Calculated properties

crystal & space group & theory & remark & magnetic moment [μB per atom] \\
\hline
Rb$_{2}$Cr$_{4}$O$_{7}$ & #11 & DFT (r2SCAN) & the magnetic order is undecided & 0.00 \\
Rb$_{2}$Bi$_{2}$Hf$_{3}$S$_{10}$ & #12 & r²SCAN+rVV10 & - & 0.00 \\